Simulation summary

Task: estimate the r2SCAN+rVV10 result for triclinic SeF (space group P1).
Answer: formation energy from the elements -1.05 eV per atom

Q: What does r2SCAN+U give for trigonal cesium mercury uranium bromide CsHgUBr6 (space group P-31c)?
A: The formation energy from the elements is -1.39 eV per atom.

Task: estimate the DFT-r2SCAN result for K3AgF6 (space group P21/c).
Answer: formation energy from the elements -2.34 eV per atom

Task: estimate the DFT-r2SCAN result for rhombohedral Sc4PdZn2In intermetallic (space group R-3m).
Answer: formation energy from the elements -0.56 eV per atom

Q: What does DFT-r2SCAN give for tetragonal Ca2ScPd5Zn2 intermetallic (space group P4/mbm)?
A: The formation energy from the elements is -0.71 eV per atom.

Q: What does DFT-r2SCAN give for tetragonal La2Ni2Cu intermetallic (space group P4/mbm)?
A: The formation energy from the elements is -0.17 eV per atom.

Task: estimate the DFT-r2SCAN result for MgVRh2 (space group P4/mmm).
Answer: formation energy from the elements -0.51 eV per atom

Q: What does r2SCAN+rVV10 give for rhombohedral strontium mercury iodide Sr2HgI4 (space group R-3m)?
A: The formation energy from the elements is -1.59 eV per atom.